First-principles data

r2SCAN meta-GGA run on BaCu₂(PO₄)₂ in #2 finished: bulk elastic modulus = 66 GPa
r2SCAN meta-GGA run on Pd12Cu5Au in C2/m finished: ΔH_f = -0.1 eV atom⁻¹
r2SCAN meta-GGA run on Ta4Ru5Zn in P4/mmm finished: reflectivity for light of wavelength 450 nm = 54 %, reflectivity for light of wavelength 550 nm = 53 %, reflectivity for light of wavelength 633 nm = 51 %, reflectivity for light of wavelength 650 nm = 51 %
r²SCAN shifted to the HSE06 gap run on K₂Ac₂Hf₃O₁₀ (potassium actinium hafnium oxide) in #139 finished: photon energy at which the direct absorption coefficient reaches 1 μm⁻¹ = 5.95 eV, calculated absorption onset relative to the band gap = 0.64 eV, photon energy at which the direct absorption coefficient reaches 10 μm⁻¹ = 6.70 eV, direct absorption coefficient at 589 nm = 0.00 per μm, η_max of an ideal 0.5 μm thick solar cell (direct transitions only) = 0.0 %
r²SCAN+rVV10 shifted to the HSE06 gap run on Bi₃CrSe₆ (bismuth chromium selenide) in #11 finished: refractive index at 589 nm in a direction 31° from the a axis = 4.24, RI at 589 nm (16° from the c axis) = 4.57, real part of the refractive index for E ∥ b at 589 nm = 4.61
r2SCAN meta-GGA run on LuV6Sn6 in P6/mmm finished: Lu-site V_zz = -4.69 ×10²¹ V/m², quadrupole asymmetry parameter for lutetium = 0.00, magnitude of the Lu quadrupole coupling constant = 396 MHz, highest ν_NQR(Lu) = 84.9 MHz, V-site V_zz = -6.14 ×10²¹ V/m², quadrupole asymmetry parameter for vanadium = 0.93
r2SCAN meta-GGA run on MnPt₃ intermetallic in #65 finished: minimum manganese–platinum bond distance d_min = 2.76 Å, Pt–Pt nearest-neighbor distance = 2.76 Å
r2SCAN meta-GGA run on Ca6Pd2Ag in Immm finished: ⟨q_Bader⟩(Ca) = 1.12 e, ⟨q_Bader⟩(Pd) = -2.30 e, ⟨q_Bader⟩(Ag) = -2.11 e
r²SCAN+U run on Sr₃CuFe₂O₉ (strontium copper iron oxide) in #164 finished: cell volume per atom = 11 Å3/atom
r2SCAN meta-GGA run on Ca₂IrPd₃Ge₄ (calcium iridium palladium germanide) in #115 finished: N(E_F) including spin-orbit coupling = 0.38 per eV per atom
r2SCAN meta-GGA run on SrCu₅In intermetallic in #119 finished: small-sphere absorption in water over the 400–700 nm range = 25 μm²/μm³, small-sphere absorption in water over the 700–1350 nm range = 3.4 μm²/μm³
r2SCAN meta-GGA run on Mg₁₄CrCu intermetallic in #38 finished: ⟨q_Bader⟩(Cr) = -3.22 e, ⟨q_Bader⟩(Cu) = -3.32 e
r²SCAN+rVV10 run on FeInO (iron indium oxide) in #123 finished: O-site V_zz = -4.02 ×10²¹ V/m², quadrupole asymmetry parameter for oxygen = 0.09, magnitude of the O quadrupole coupling constant = 2.49 MHz, highest ν_NQR(O) = 0.745 MHz
r2SCAN meta-GGA run on NH₄PdCl₃ in #115 finished: calculated band gap = 0.2 eV
r²SCAN shifted to the HSE06 gap run on Na2TlTaO4 in I-42m finished: static refractive index n(0) = 1.91, high-frequency dielectric constant = 3.63, index of refraction at 589 nm = 1.96, optical birefringence (λ → ∞) = 0.008, birefringence Δn at 589 nm = 0.013, Abbe's number = 25
r²SCAN shifted to the HSE06 gap run on Ca₂BiAlO₆ (calcium bismuth aluminum oxide) in #14 finished: static refractive index n(0) = 2.05, high-frequency dielectric constant = 4.19, index of refraction at 589 nm = 2.13, optical birefringence (λ → ∞) = 0.012, birefringence Δn at 589 nm = 0.012, Abbe's number = 16
HSE06 hybrid DFT run on Zr₁₃S₂₄ (zirconium sulfide) in #2 finished: calculated band gap = 0.0 eV
r²SCAN+U run on PuTa₃O₁₀ (plutonium tantalum oxide) in #70 finished: magnetic moment = 0.2 μ_B/atom
r2SCAN meta-GGA run on CaZn₂Ga₃ intermetallic in #191 finished: ρλ product along the least favorable axis = 10.4 ×10⁻¹⁶ Ω m²
r2SCAN meta-GGA run on BaPt₅Sn₂ intermetallic in #71 finished: ρ_calc = 13.7 g cm⁻³
r2SCAN meta-GGA run on TaAuAl intermetallic in #107 finished: ΔH_f = -0.3 eV atom⁻¹
r²SCAN+rVV10 run on La₅In₂Se₂ (lanthanum indium selenide) in #64 finished: density of electronic states at ε_F = 0.84 per eV per atom
r²SCAN+U run on Co₂MnFe₃(PO₄)₆ in #146 finished: J_s = 0.14 T
r²SCAN shifted to the HSE06 gap run on LaGaOS₂ in #29 finished: photon energy at which the direct absorption coefficient reaches 1 μm⁻¹ = 4.01 eV, calculated absorption onset relative to the band gap = 0.43 eV, photon energy at which the direct absorption coefficient reaches 10 μm⁻¹ = 4.46 eV, direct absorption coefficient at 589 nm = 0.00 per μm, η_max of an ideal 0.5 μm thick solar cell (direct transitions only) = 0.1 %
r2SCAN meta-GGA run on Sc4Pd3Pt in R-3m finished: imaginary part of the interband dielectric function at 0.5 eV = 30, imaginary part of the interband dielectric function at 0.75 eV = 15, imaginary part of the interband dielectric function at 1 eV = 13, imaginary part of the interband dielectric function at 1.25 eV = 10, imaginary part of the interband dielectric function at 1.5 eV = 7.8, imaginary part of the interband dielectric function at 2 eV = 5.1
r²SCAN+rVV10 run on Cs₂KHgBr₅ (cesium potassium mercury bromide) in #36 finished: per-atom electron population of the occupied Cs(5p) states = 6.0, Cs 5p-band center vs. VBM (occupied states) = -6.43 eV, per-atom electron population of the occupied K(3p) states = 6.0, K 3p-band center vs. VBM (occupied states) = -11.73 eV, per-atom electron population of the occupied Hg(5d) states = 10, Hg 5d-band center vs. VBM (occupied states) = -5.50 eV
r2SCAN meta-GGA run on Rh₃GaAl₂ intermetallic in #123 finished: real part of the dielectric constant at a wavelength of 633 nm = 1.8, imaginary relative permittivity (2nk) at 633 nm = 14
r2SCAN meta-GGA run on AgInO(SeO₄) in #15 finished: CBM effective mass = 0.35 m0
r2SCAN meta-GGA run on ScPtAl₂ intermetallic in #63 finished: magnitude of the Al quadrupole coupling constant = 5.32 MHz, highest ν_NQR(Al) = 1.59 MHz
r2SCAN meta-GGA run on Ca4Ga2Sn5 in P2/m finished: Ca-3d N(E_F) per eV per Ca atom = 0.28, Ga-4s N(E_F) per eV per Ga atom = 0.055, Ga-4p N(E_F) per eV per Ga atom = 0.39, Sn-5s N(E_F) per eV per Sn atom = 0.067, Sn-5p N(E_F) per eV per Sn atom = 0.36
r2SCAN meta-GGA run on LaRh₃Sn₂ intermetallic in #191 finished: spectral position of the reflectivity minimum = 520 nm, reflectance at the dip = 43 %
r²SCAN+U+rVV10 run on Rb₂MnFeBr₆ (rubidium manganese iron bromide) in #12 finished: m_e* at 7° from the ab-plane normal = 0.78 m0, b-axis electron effective mass = 0.80 m0, effective mass of electrons at an angle of 7° to the crystallographic a axis = 0.93 m0